Computed values

Within PET-OMat-S (machine-learned potential), HfTiVN3 (space group P3m1) (+1.6% biaxial strain in the (0001) plane) is found to have a lowest zone-center optical phonon frequency (negative if imaginary) of 117.7 cm-1.
Within MACE-MPA-0 (machine-learned potential), fluorite-type NiSi2 (+2% uniaxial strain parallel to [110]) is found to have a lowest zone-center optical phonon frequency (negative if imaginary) of 250.8 cm-1.
BiO5V (space group C2/c) (+1.5% biaxial strain parallel to (001), zero out-of-plane strain) was studied in r²SCAN, where its lowest zone-center optical phonon frequency (negative if imaginary) equals 41.25 cm-1.
Within HSEsol, ScInW2N6 (space group Pm) is found to have a lowest zone-center optical phonon frequency (negative if imaginary) of 56.84 cm-1.